Simulation summary

| crystal | system | functional | remark | result |
|---|---|---|---|---|
| reaction Ru(Me-amd)2(CO)2* → Ru(Me-amd)2(CO)* + CO* on Ru(0001) precovered with 15.7 Zn per nm² | 1.59 nm² cell, Me-amd: N,N'-dimethylacetamidinate | harmonic transition-state theory on r2SCAN+rVV10//rev-vdW-DF2 | the same calculation in rev-vdW-DF2 missed its lab check on clean surfaces' barriers; may be too fast, as any rise to the separated fragments isn't counted | log10 of the forward rate constant in s⁻¹ at 200 °C 0.2; log10 of the forward rate constant in s⁻¹ at 300 °C 1.9; log10 of the forward rate constant in s⁻¹ at 400 °C 3.1; log10 of the reaction probability per incident gas molecule at 300 °C -10.5 |
| HCHO* → CH2* + O* on Ir(111) already carrying 7.8 × 10¹⁴ Cl adatoms/cm² | slab area 1.03 × 10⁻¹⁴ cm² per cell | harmonic transition-state theory on optB88-vdW//rev-vdW-DF2 | the same calculation in rev-vdW-DF2 missed its lab check on clean surfaces' barriers; the layer rearranges into a higher form than its reference, and a lower one may exist; an adsorbed state may be short-lived; the barrier may be too high, as the path starts above the reactants' lowest state; the search may have missed a lower arrangement of the layer; a lower path, on which other bonds change too, may exist | log10 of the forward rate constant in s⁻¹ at 200 °C -10.1; log10 of the forward rate constant in s⁻¹ at 300 °C -6.1; log10 of the forward rate constant in s⁻¹ at 400 °C -3.3 |
| decomposition of chemisorbed or physisorbed Ti(CH3)Cl3 to surface-bound Ti(CH3)Cl2 and Cl on N/Ti-terminated TiN(100) | - | harmonic transition-state theory on optB88-vdW//rev-vdW-DF2 | the same calculation in rev-vdW-DF2 missed its lab check on barriers | log10 of the forward rate constant in s⁻¹ at 200 °C 2.2; log10 of the forward rate constant in s⁻¹ at 300 °C 4.2; log10 of the forward rate constant in s⁻¹ at 400 °C 5.6; common logarithm of the rate constant of the back reaction in s⁻¹ per site, at 300 °C and unit coverages 10.3; log10 of the reaction probability per incident gas molecule at 300 °C 0.0 |
| RhF* → Rh* + F* on Zn-precovered Rh(111) (11.9 Zn/nm²) | slab area 1.01 × 10⁻¹⁴ cm² per cell | harmonic transition-state theory on RPBE//rev-vdW-DF2 | - | log10 of the forward rate constant in s⁻¹ at 200 °C 10.6; log10 of the forward rate constant in s⁻¹ at 300 °C 10.9; log10 of the forward rate constant in s⁻¹ at 400 °C 11.1 |
| decomposition of chemisorbed or physisorbed CHNH to surface-bound HCN and H on Al/Ru-terminated RuAl(110) | - | harmonic transition-state theory on r2SCAN+rVV10//rev-vdW-DF2 | the same calculation in rev-vdW-DF2 missed its lab check on barriers; the slab's lower magnetic state isn't used | log10 of the forward rate constant in s⁻¹ at 200 °C 1.8; log10 of the forward rate constant in s⁻¹ at 300 °C 3.9; log10 of the forward rate constant in s⁻¹ at 400 °C 5.3; common logarithm of the rate constant of the back reaction in s⁻¹ per site, at 300 °C and unit coverages -1.6 |
| the reaction TiCl4* → TiCl3* + Cl* on Al-terminated γ-TiAl(110) precovered with 3.7 CH3CH(CH2)CH3 per nm² | 1.37 nm² cell | harmonic transition-state theory on RPBE//rev-vdW-DF2 | the layer rearranges into a higher form than its reference, and a lower one may exist; the barrier may be too high, as the path starts above the reactants' lowest state; the surface itself rearranges; may include a further rebuilding of the surface; may be too fast, as any rise to the separated fragments isn't counted; the reactant is unbound in this method, so this means little | log10 of the forward rate constant in s⁻¹ at 200 °C 12.5; log10 of the forward rate constant in s⁻¹ at 300 °C 12.7; log10 of the forward rate constant in s⁻¹ at 400 °C 12.9 |
| bond scission of adsorbed SiFCH3 that gives SiCH3* and F* on platinum (111) | - | harmonic transition-state theory on r2SCAN+rVV10//rev-vdW-DF2 | the same calculation in rev-vdW-DF2 missed its lab check on barriers | log10 of the forward rate constant in s⁻¹ at 200 °C -2.5; log10 of the forward rate constant in s⁻¹ at 300 °C 0.4; log10 of the forward rate constant in s⁻¹ at 400 °C 2.2; common logarithm of the rate constant of the back reaction in s⁻¹ per site, at 300 °C and unit coverages 13.1 |
| MoOF4* → MoOF3* + F* on Mo(110) already carrying 23.2 × 10¹⁴ B adatoms/cm² | slab area 1.12 × 10⁻¹⁴ cm² per cell | harmonic transition-state theory on r2SCAN+rVV10//rev-vdW-DF2 | the same calculation in rev-vdW-DF2 missed its lab check on clean surfaces' barriers; DFT didn't follow the whole path; may be too fast, as any rise to the separated fragments isn't counted | log10 of the forward rate constant in s⁻¹ at 200 °C 10.7; log10 of the forward rate constant in s⁻¹ at 300 °C 11.0; log10 of the forward rate constant in s⁻¹ at 400 °C 11.2; log10 of the reaction probability per incident gas molecule at 300 °C 0.0 |
| reaction Al(CH3CH(CH2)CH3)3Cl* + Ni(tmeda)Cl* → Ni(CH3CH(CH2)CH3)(tmeda)Cl* + Al(CH3CH(CH2)CH3)2Cl* on Al-terminated NiAl(100) | tmeda: tetramethylethylenediamine | harmonic transition-state theory on rev-vdW-DF2 | this method missed its lab check on barriers; close to its periodic image, so may depend on the cell's size; only an estimate, as no saddle converged | log10 of the forward rate constant in s⁻¹ at 200 °C, per site at unit coverages -16.7; log10 of the forward rate constant in s⁻¹ at 300 °C, per site at unit coverages -11.5; log10 of the forward rate constant in s⁻¹ at 400 °C, per site at unit coverages -7.9; common logarithm of the rate constant of the back reaction in s⁻¹ per site, at 300 °C and unit coverages 6.3 |
| CH3OH(ads) → CH3(ads) + OH(ads) on Ni2Al3(10-11) with Al termination | - | harmonic transition-state theory on optB88-vdW//rev-vdW-DF2 | the same calculation in rev-vdW-DF2 missed its lab check on barriers | log10 of the forward rate constant in s⁻¹ at 200 °C 5.7; log10 of the forward rate constant in s⁻¹ at 300 °C 7.2; log10 of the forward rate constant in s⁻¹ at 400 °C 8.2; common logarithm of the rate constant of the back reaction in s⁻¹ per site, at 300 °C and unit coverages -14.3; log10 of the reaction probability per incident gas molecule at 300 °C -1.0 |
| the reaction Si2Cl6* → 2 SiCl3* on Co/Si-terminated CoSi(100) precovered with 3.4 PF3 per nm² | 1.17 nm² cell | harmonic transition-state theory on optB88-vdW//rev-vdW-DF2 | the same calculation in rev-vdW-DF2 missed its lab check on clean surfaces' barriers; the barrier may be far too high, as the path may not begin at the reactant's lowest pose; may be too fast, as any rise to the separated fragments isn't counted; further bonds break past the saddle | log10 of the forward rate constant in s⁻¹ at 200 °C -8.3; log10 of the forward rate constant in s⁻¹ at 300 °C -4.6; log10 of the forward rate constant in s⁻¹ at 400 °C -2.0; decadic logarithm of the reactive sticking coefficient at 300 °C in the absence of blocking by the layer -12.3 |
| the reaction Ti(CH3CH(CH3)O)(CH3C(CH3)O)* → Ti(CH3CH(CH3)O)* + CH3C(CH3)O* on Si/Ti-terminated Ti5Si3(0001) | - | harmonic transition-state theory on rev-vdW-DF2 | this method missed its lab check on barriers; the program warned about an electronic state; the saddle has no imaginary mode on a rigid slab | log10 of the forward rate constant in s⁻¹ at 200 °C 7.3; log10 of the forward rate constant in s⁻¹ at 300 °C 8.2; log10 of the forward rate constant in s⁻¹ at 400 °C 8.8; common logarithm of the rate constant of the back reaction in s⁻¹ per site, at 300 °C and unit coverages 9.3 |
| reaction Al(CH3CH(CH2)CH3)2(iPr-amd)* → Al(CH3CH(CH2)CH3)2* + iPr-amd* on Al/Cu-terminated θ-CuAl2(101) | iPr-amd: N,N'-diisopropylacetamidinate | harmonic transition-state theory on RPBE//rev-vdW-DF2 | the surface itself rearranges; the reactant is unbound in this method, so this means little | log10 of the forward rate constant in s⁻¹ at 200 °C 10.2; log10 of the forward rate constant in s⁻¹ at 300 °C 10.8; log10 of the forward rate constant in s⁻¹ at 400 °C 11.2 |
| MoOCl4(ads) → MoCl4(ads) + O(ads) on MoSi2(112) (tetragonal, Si termination, H precoverage 7.3 nm⁻²) | slab area 1.24 × 10⁻¹⁴ cm² per cell | harmonic transition-state theory on optB88-vdW//rev-vdW-DF2 | the same calculation in rev-vdW-DF2 missed its lab check on clean surfaces' barriers; the layer rearranges into a higher form than its reference, and a lower one may exist; the barrier may be too high, as the path starts above the reactants' lowest state; the surface itself rearranges; may be too fast, as any rise to the separated fragments isn't counted | log10 of the forward rate constant in s⁻¹ at 200 °C 0.0; log10 of the forward rate constant in s⁻¹ at 300 °C 2.1; log10 of the forward rate constant in s⁻¹ at 400 °C 3.6 |
| reaction Ni(iPr-dad)2* → Ni(CH3CH(CH3)NCHCHNC(CH3)CH3)(iPr-dad)* + H* on Ni(111) | iPr-dad: 1,4-diisopropyl-1,4-diazabutadiene | harmonic transition-state theory on RPBE//rev-vdW-DF2 | the barrier may be far too high, as the path may not begin at the reactant's lowest pose; the reactant is unbound in this method, so this means little | log10 of the forward rate constant in s⁻¹ at 200 °C 5.6; log10 of the forward rate constant in s⁻¹ at 300 °C 7.1; log10 of the forward rate constant in s⁻¹ at 400 °C 8.1 |
| the reaction C2H5* → CH3CH* + H* on Al/Cu-terminated η2-CuAl(001) (axes b < c < a) | - | harmonic transition-state theory on RPBE//rev-vdW-DF2 | - | log10 of the forward rate constant in s⁻¹ at 200 °C -5.0; log10 of the forward rate constant in s⁻¹ at 300 °C -1.9; log10 of the forward rate constant in s⁻¹ at 400 °C 0.2; common logarithm of the rate constant of the back reaction in s⁻¹ per site, at 300 °C and unit coverages 3.2 |
| reaction iPr-dad* → CH3CH(CH3)NCHCHNC(CH3)CH3* + H* on Ni/Si-terminated NiSi(010) (axes b < a < c) | iPr-dad: 1,4-diisopropyl-1,4-diazabutadiene | harmonic transition-state theory on r2SCAN+rVV10//rev-vdW-DF2 | the same calculation in rev-vdW-DF2 missed its lab check on barriers | log10 of the forward rate constant in s⁻¹ at 200 °C 5.8; log10 of the forward rate constant in s⁻¹ at 300 °C 7.0; log10 of the forward rate constant in s⁻¹ at 400 °C 7.8; common logarithm of the rate constant of the back reaction in s⁻¹ per site, at 300 °C and unit coverages 3.4; log10 of the reaction probability per incident gas molecule at 300 °C 0.0 |
| the reaction Ti(C6H6)2* → Ti(cyclo[CCHCHCHCHCH])(C6H6)* + H* on Si-terminated C54-TiSi2(111) precovered with 8.8 Si per nm² | 1.82 nm² cell | harmonic transition-state theory on RPBE//rev-vdW-DF2 | the search may have missed a lower arrangement of the layer; may be too fast, as any rise to the separated fragments isn't counted | log10 of the forward rate constant in s⁻¹ at 200 °C 0.8; log10 of the forward rate constant in s⁻¹ at 300 °C 2.9; log10 of the forward rate constant in s⁻¹ at 400 °C 4.4; log10 of the reaction probability per incident gas molecule at 300 °C -11.8 |
| the reaction TaCp2(NH)* → TaCp(NH)* + (Cp)* on N-terminated ε-TaN(10-11) | - | harmonic transition-state theory on optB88-vdW//rev-vdW-DF2 | the same calculation in rev-vdW-DF2 missed its lab check on barriers; the barrier may be far too high, as the path may not begin at the reactant's lowest pose; an earlier saddle may be higher | log10 of the forward rate constant in s⁻¹ at 200 °C 8.7; log10 of the forward rate constant in s⁻¹ at 300 °C 9.8; log10 of the forward rate constant in s⁻¹ at 400 °C 10.5; common logarithm of the rate constant of the back reaction in s⁻¹ per site, at 300 °C and unit coverages 2.2 |
| WSi2(112) surface reaction WOF* → WF* + O* (tetragonal structure, Si-terminated slab, 9.6 at./nm² of preadsorbed O) | slab area 1.24 × 10⁻¹⁴ cm² per cell | harmonic transition-state theory on r2SCAN+rVV10//rev-vdW-DF2 | the same calculation in rev-vdW-DF2 missed its lab check on clean surfaces' barriers; the surface itself rearranges; the layer rearranges into a higher form than its reference, and a lower one may exist; the layer has a lower arrangement that the search missed; the barrier may be too high, as the path starts above the reactants' lowest state; the saddle has no imaginary mode on a rigid slab; the search may have missed a lower arrangement of the layer; may include a further rebuilding of the surface; the barrier may be too low, as DFT didn't follow the whole path | log10 of the forward rate constant in s⁻¹ at 200 °C -9.8; log10 of the forward rate constant in s⁻¹ at 300 °C -5.8; log10 of the forward rate constant in s⁻¹ at 400 °C -3.1 |
| elementary step SiH3Cl* → SiH3* + Cl* on CoSi2(111) (Si termination) with PF3 pre-adsorbed at 1.8 per nm² | slab area 1.12 × 10⁻¹⁴ cm² per cell | harmonic transition-state theory on rev-vdW-DF2 | this method missed its lab check on clean surfaces' barriers | log10 of the forward rate constant in s⁻¹ at 200 °C 4.3; log10 of the forward rate constant in s⁻¹ at 300 °C 5.6; log10 of the forward rate constant in s⁻¹ at 400 °C 6.5; common logarithm of the rate constant of the back reaction in s⁻¹ per site, at 300 °C and unit coverages 1.1; decadic logarithm of the reactive sticking coefficient at 300 °C in the absence of blocking by the layer -6.5 |
| the reaction Al(CH3CH(CH2)CH3)Cl2* → AlCl2* + CH3CH(CH2)CH3* on Al-terminated D023-ZrAl3(110) | - | harmonic transition-state theory on r2SCAN+rVV10//rev-vdW-DF2 | the same calculation in rev-vdW-DF2 missed its lab check on barriers | log10 of the forward rate constant in s⁻¹ at 200 °C 8.1; log10 of the forward rate constant in s⁻¹ at 300 °C 8.8; log10 of the forward rate constant in s⁻¹ at 400 °C 9.4; common logarithm of the rate constant of the back reaction in s⁻¹ per site, at 300 °C and unit coverages 11.1; log10 of the reaction probability per incident gas molecule at 300 °C 0.0 |
| the reaction ScBr3* → ScBr2* + Br* on Al/Sc-terminated Al3Sc(111) precovered with 5.2 C2H5 per nm² | 1.16 nm² cell | harmonic transition-state theory on optB88-vdW//rev-vdW-DF2 | the same calculation in rev-vdW-DF2 missed its lab check on clean surfaces' barriers; the layer rearranges into a higher form than its reference, and a lower one may exist; getting through the layer probably has a higher barrier; may be too fast, as any rise to the separated fragments isn't counted | log10 of the forward rate constant in s⁻¹ at 200 °C 2.0; log10 of the forward rate constant in s⁻¹ at 300 °C 3.8; log10 of the forward rate constant in s⁻¹ at 400 °C 5.0; decadic logarithm of the reactive sticking coefficient at 300 °C in the absence of blocking by the layer -1.0 |